trigonal ordered WTaS1.5Te2Se0.5 (P3m1, No. 156) was studied in MACE-MPA-0 (machine-learned potential) (remark: doubtful: it includes the strain energy of another functional's geometry), where its mixing enthalpy with respect to P3m1 W2Ta2S3Se5 and P3m1 W2Ta2S3Te5 equals 12.84 meV per atom.